HSE06 + one-dimensional multiphonon theory run on ZnGaInO4 (No. 10), N interstitial (N_i), with its cations ordered, net spin 2 μB at charge +1 and 1 μB at charge 0, in a metastable form at charge +1 (remark: one charge is never the lowest (negative U); other routes probably dominate; such values missed their lab check badly, and real capture can be far faster) finished: direct MPE hole capture cross section at 150 K (initial charge 0) = 6.4e-19 cm², direct MPE hole capture cross section at 450 K (initial charge 0) = 1.1e-18 cm², direct multiphonon rate coefficient for hole capture at T = 300 K into the defect with initial charge q = 0 = 7e-12 cm³/s, local Arrhenius activation energy of the cross-section for capturing a hole at charge 0, near 300 K = 0.02 eV